First-principles data

| Formula | Space group | Case | Theory | Defect's acceptor level by HSE06, above the valence-band top [eV] | Defect's deepest level by HSE06, from the nearer band edge [eV] |
|---|---|---|---|---|---|
| WHfCu6Te8 | #216 | vacancy on the Cu sublattice (V_Cu) | the study of a defect in HSE06 (with r2SCAN's lattice and size correction) | 0.19 | 0.19 |